Compound, Symmetry, System, experiment, Functional, Remark, Result
BeO, "Fm-3m, cubic", -, BeO (P63mc): density 3 g/cm³ (fiber), DFT (PBEsol), -, calculated density 3.494 g cm⁻³; mean distance to the closest neighbouring atom 1.811 Å; unit-cell edge length a 3.623 Å; shortest Be–X distance (X any atom) 1.811 Å
GaIn3TeSe3, "P3m1, trigonal", -, -, PBE0, -, calculated direct band gap 1.647 eV
MgCo3O4, Amm2, -, -, rigid-ion Morse (force field), not the ground state; without LO-TO splitting, highest phonon wavenumber at q = 0 (without LO–TO splitting) 666 cm-1
Pb2TiBeSr, "P4/nmm, tetragonal", in the unit cell of CaBeTiPb2, -, DFT (PBE), -, mean distance to the closest neighbouring atom 2.807 Å; average nearest-neighbor distance at the 16-coordinate Sr site 3.556 Å
SnBi2NiO6, "R3, rhombohedral", -, -, PBEsol0, -, highest spin magnetic moment among all atomic sites 1.717 Bohr magnetons
Ga4N3P, "P-43m, cubic", -, -, PET-OMAD-S (machine-learned potential), -, arithmetic mean of the Voigt and Reuss shear moduli 78.09 GPa; Hill-averaged Young's modulus 197.8 GPa; C11 211.8 GPa; C12 105.9 GPa; C44 101.3 GPa; VRH Poisson's ratio 0.267
TiBaO3, "Amm2, orthorhombic", +0.75% [001] uniaxial strain, "unstrained TiBaO3 (P4mm): electronic permittivity 5.76 (approximate, square of visible refractive index 2.4); unstrained TiBaO3 (orthorhombic, Amm2): refractive index 2.395 (at 589 nm, least principal value)", DFT (PBEsol), -, min. optical phonon freq. at Γ (imag. as negative) 38.05 cm-1; mean electronic dielectric constant ε∞ 5.933; orientationally averaged refractive index in the long-wavelength limit 2.436
Mo2N, "I41/amd, tetragonal", (001) in-plane biaxial strain of +2.4%, -, DFT (PBEsol), -, (001) out-of-plane strain -2.458 %
InAu2, "I4/mmm, tetragonal", in the unit cell of Au2Al, -, DFT (r2SCAN), without LO-TO splitting, highest phonon wavenumber at q = 0 (without LO–TO splitting) 172 cm-1
TiNbTa2Si4, "Pmm2, orthorhombic", -, -, PET-OMAD-S (machine-learned potential), -, bulk modulus B0 166 GPa
Sn2S3Se, "P3m1, trigonal", -, -, MACE-MPA-0+D3(BJ) (machine-learned potential), -, volume per atom 23.3 A^3/atom
Sn2Ge2S7Se, P3m1, at 2 GPa, -, PBE+D3(BJ), -, volume per atom 20.1 A^3/atom